At the r2SCAN+U level, CdNi2F6 (P42/mnm) shows a rigidity modulus of 30 GPa and a modulus of elasticity of 81 GPa.
According to r2SCAN, Ni5PtZn2 (P-4m2) has a rigidity modulus of 78 GPa and a modulus of elasticity of 207 GPa.
At the r2SCAN level, Lu2PtIn8 (P4/mmm) (no spin) shows a rigidity modulus of 27 GPa and a modulus of elasticity of 72 GPa.
At the r2SCAN level, La2WN2 (P4/nmm) shows a rigidity modulus of 60 GPa and a modulus of elasticity of 159 GPa.